{"compound": "tetragonal AgCaFTe", "space_group": "P4/nmm", "system": "+1% uniaxial strain along [001], other dimensions held", "method": "HSE", "theoretical energy gap [eV]": 2.1}
{"compound": "cubic Fe4NbV", "space_group": "F-43m", "method": "GGA-PBEsol", "remark": "doubtful: two programs disagree under PBEsol", "net magnetic moment μ [μ_B/atom]": 0.4}